Within WC, InGaB2N4 (Amm2) (under uniaxial strain of +3.6% in the [010] direction) is found to have a theoretical minimum direct energy gap of 1.720 eV.